Computed values

At the PBEsol level, silicon incorporated on the nickel sublattice (SiNi) (site 1 of 2) in trilayer nickelate La₄Ni₃O₈ (1 in 6) (remark: doubtful: the cell isn't fully relaxed) shows a mean density of states in a window of roughly ±0.4 eV centred on EF of 0.204 states/eV per atom, a spin polarisation in the vicinity of the Fermi level of -37.87 %, a net magnetic moment of the simulation cell (spin only) of 2.359 μB and a largest single-site spin moment (m_max) of 0.786 μB.

According to EAM (force field), monoclinic Ni₂Cu(110) surface (C2/c, monoclinic) (10.7 Å film) has an E_surf of 3.00 J m-2.

According to HISS, hexagonal Nb₄AgSnC₂(11-20) surface (P-6m2, hexagonal) (4.8 Å film) (remark: doubtful: it includes the strain energy of another functional's geometry) has an E_surf of 2.24 J m-2.

At the r2SCAN level, a neutral lutetium-site vacancy (VLu) (8-fold site) in hexagonal Lu₅Tl₃ (P6₃/mcm, hexagonal) (32-atom cell) shows a mean outward NN displacement Δr around the defect of -0.119 Å and a max. displacement of host atoms of 0.149 Å.

At the r2SCAN level, a neutral zirconium-site vacancy (VZr) in tetragonal MgZrGa₆ (P4/mmm, tetragonal) (32-atom cell, from the pure elements) shows an E_form of 2.43 eV.

According to LDA, monoclinic Cd₂HgSSeTe (C2, monoclinic) has a theoretical Eg of 0.00 eV.

At the r2SCAN+D3(BJ)-ATM level, monoclinic CaIrO₄(010) surface (P2₁/c, monoclinic) (5.1 Å film) (remark: doubtful: it includes the strain energy of another functional's geometry) shows an E_surf of 1.04 J m-2.

According to LDA, trigonal La₂Al₂Pb₃Ge (P3m1, trigonal) has an energy of mixing ΔE_mix (reference states: LaAlGe₂ and LaAlPb₂, both in space group P-3m1) of 41.75 meV atom⁻¹.

At the PBEsol level, germanium incorporated on the indium sublattice (GeIn) in tetragonal Ca₂Au₃InAl₄ (P-4m2, tetragonal) (1 in 4) shows a mean density of states in a window of roughly ±0.4 eV centred on EF of 0.398 states/eV per atom.

At the PBEsol level, tetragonal MgSc₃Ni₂ (P4/mmm, tetragonal) shows a lowest optical phonon frequency at Γ (imaginary shown as negative) of 91.84 cm-1.

According to r2SCAN, Hf7CrZn4N4 (Cm) has an average distance d_avg from Cr to the 3 nearest atoms of 2.102 Å and an average distance d_avg from Hf to the 3 nearest atoms of 2.226 Å.

According to rVV10, a 2D sheet of monoclinic NbMo₂SSe₅ (Cm, monoclinic) (1 layer) has a formation energy of -0.62 eV atom⁻¹.

At the PBEsol level, neutral antisite phosphorus on the aluminum sublattice (PAl) in hexagonal Ti₆Al₂P (P-62m, hexagonal) (54-atom cell, from the pure elements) shows an E_form of -2.59 eV.

At the r2SCAN level, tetragonal Ni₂AuIn(100) surface (I-4m2, tetragonal) (7.6 Å film) shows a vacuum work function of 4.56 eV.

According to PET-OMat-S (machine-learned potential), a neutral tellurium-site vacancy (VTe) (site 3 of 3) in monoclinic Pb₄Cd₂Se₃Te₃ (Cm, monoclinic) (36-atom cell, from the pure elements) has an E_form of 1.45 eV.

At the SevenNet-0 (machine-learned potential) level, Lu substituting for Hf (site 2 of 4) in Hf4S3Se4Te (P3m1) (1 in 12) (remark: doubtful: it includes the strain energy of another functional's geometry) shows a substitution energy of -0.27 eV.